Calculations on non-crystalline Ti0.59Hf0.21Sr0.13Ta0.07O1.905 with r2SCAN+rVV10 (remark: a learned potential made the glass) yield a density of 5.455 g/cm³, a Young's modulus of 103 GPa, a mean coordination of the cations of 5.99, a mean bond length of 2.085 Å and a formation energy of -3.41 eV/atom.